O dangling bond (backed by one Si) with added H near the interface of SiO2 on Si(001) under 1.5% biaxial compression, at a depth of 5.4 Å in amorphous SiO2 from interface 1
functional: HSE06
remark: one site in one model; a nearby site is lower; a lower state of another sort isn't counted; a lower structure may be missing; this method missed its lab check
E_bind (isolated H atom reference, EF = E_VBM(Si), > 0 if bound): 5.23 eV
Eb vs. free H atom (EF at Si midgap, positive if bound): 4.75 eV
binding energy referenced to a single H atom in vacuum (n-type limit with EF at the Si CBM, positive for exothermic binding): 4.28 eV

a Si vacancy with added H near the interface of Si4O5N2 on Si(001), 1.0 Å into the Si from interface 1
functional: r2SCAN
remark: one site in one model; a nearby site is lower; a lower state of another sort isn't counted; the defect moves or rebonds away from this site; not checked against measurements
E_bind of H (isolated-atom reference, positive = stable against loss of the atom), same charge -1 with and without the atom: 3.47 eV